## a-InGaZnO (In:Ga:Zn = 1:4:1), Ga atom (bonded to 4 O at 1.78 to 1.86 Å), defect-free, melt-quenched sample 7
r2SCAN results
remark: such values missed their lab check; a learned potential made the glass
quadrupole interaction constant C_Q of the ⁷¹Ga nucleus: 20.7 MHz
quadrupolar asymmetry parameter ηQ: 0.41